Simulation summary

At the DFT (r2SCAN) level, interstitial Au in MgZnO2 (space group Pmc21) (an ordered alloy) shows a Bader charge of the Au atom (defect charge +2) of 0.55 e and a Bader charge of the Au atom (defect charge +1) of 0.22 e.
At the DFT (r2SCAN) level, Au at an interstitial site in alpha-TeO2 shows a Bader charge of the Au atom (defect charge +3) of 0.96 e, a Bader charge of the Au atom (defect charge +2) of 0.76 e, a Bader charge of the Au atom (defect charge +1) of 0.45 e and a Bader charge of the Au atom (defect charge -1) of 0.08 e.